DFT results

Mg₂KCsSb₂ in P4mm by PET-OMat-S+D3(BJ) (machine-learned potential) => atomic volume 33.5 Å3/atom